Simulation summary

[B3LYP-D4/C-PCM] the aqueous cleavage of the Si-O bond of Si(OH)3-OH by OH⁻, 2 further explicit waters, etchant at 1 mol/L, associative path (remark: this method missed its lab check): free energy difference at 25 °C between the two points that fix the ωB97M-V barrier (upper minus lower) = 57.1 kJ/mol
[B3LYP-D4/C-PCM] the aqueous cleavage of the Si-O bond of Si(OH)2F-OSiH3 (a cluster model of SiO2) by HF2⁻, 4 further explicit waters, etchant at 1 mol/L, associative path (remark: this method missed its lab check): free energy difference at 25 °C between the two points that fix the ωB97M-V barrier (upper minus lower) = 39.1 kJ/mol
[B3LYP-D4/C-PCM] Si–Ge bond cleavage in Si(SiH3)2(OH)-GeH3 (a cluster model of SiGe) by OH⁻ in aqueous solution, 3 further explicit waters, etchant at 1 mol/L, associative path (remark: this method missed its lab check; ωB97M-V's barriers for Ge and SiGe are far above those from measured etch rates): free energy difference at 25 °C between the two points that fix the ωB97M-V barrier (upper minus lower) = 62.6 kJ/mol
[B3LYP-D4/C-PCM] the aqueous cleavage of the Ti-N bond of Ti(OOH)(OH)2-NHTi(OH)3 (a cluster model of titanium nitride in peroxide) by F⁻, 3 further explicit waters, etchant at 1 mol/L, a path on which the metal first binds the new group (remark: this method missed its lab check; the metal has fewer neighbors than in many solids, so may react far more easily than its film; the metal may hold too few waters; ωB97M-V's barriers on metals are below measured ones; forms with a further bridge, which can be much lower, were left out): free energy difference at 25 °C between the two points that fix the ωB97M-V barrier (upper minus lower) = 4.7 kJ/mol
[B3LYP-D4/C-PCM] the aqueous cleavage of the Ge-O bond of Ge(OH)-OGeOH (a cluster model of GeO) by HF with H3O⁺, 3 further explicit waters, etchant at 1 mol/L, its parts already together, associative path (remark: this method missed its lab check): free energy difference at 25 °C between the two points that fix the ωB97M-V barrier (upper minus lower) = 26.5 kJ/mol
[B3LYP-D4/C-PCM] Si–F bond cleavage in Si(OH)3-F via acid hydrolysis with H3O⁺ in water, 1 further explicit water, etchant at 1 mol/L, associative path (remark: this method missed its lab check; with so few waters the barrier may be far off): free energy difference at 25 °C between the two points that fix the ωB97M-V barrier (upper minus lower) = 114.3 kJ/mol
[B3LYP-D4/C-PCM] the aqueous cleavage of the Si-N bond of SiF3-NHSiH3 (a cluster model of silicon nitride) by H3PO4, 4 further explicit waters, etchant at 1 mol/L, associative path (remark: this method missed its lab check; another path, with a much lower barrier, may be taken instead; ωB97M-V's Si-N barriers are far below those from measured etch rates): free energy difference at 25 °C between the two points that fix the ωB97M-V barrier (upper minus lower) = 48.6 kJ/mol
[B3LYP-D4/C-PCM] aqueous cleavage of the Si-O bond of Si(OH)3-OC2H5 (a cluster model of deposited SiO2) by water (helped by H3PO4), 3 further explicit waters, etchant at 1 mol/L, associative path (remark: this method missed its lab check): free energy difference at 25 °C between the two points that fix the ωB97M-V barrier (upper minus lower) = 65.2 kJ/mol